Q: What does GGA-PBEsol give for the band of the Si-Cl stretch of Cl bonded to Si (one mode per cell) at the reacting site before the step SiCl2(g) + Cl* → SiCl3* (at a surface Si atom) on Cl/Si(001)-(2×1) (simulation cell of 2.4 nm²) (remark: not checked against measurements; rough, from few k-points)?
A: The integrated IR absorption intensity per cell, summed over both in-plane polarisations is 16 km/mol.

Q: What does rev-vdW-DF2 give for the band of the bend of CH bonded to two C and Hf (the 5th highest in wavenumber of 6 such; 2 modes per cell) at the reacting site after the step O-H* + O-Hf(C5H5)(NMe2)2* → (O)2Hf(C5H5)(NMe2)* + HNMe2 (earlier: HfCp(NMe2)3 binds at O-H and loses NMe2 as HNMe2) on a-SiO<sub>2</sub> with 4.1 surface OH sites per nm² (simulation cell of 1.5 nm²) (remark: not checked against measurements; one small patch, and a learned potential made the glass; the product may have lower forms)?
A: The IR intensity per cell with the field normal to the surface is 0.6 km/mol.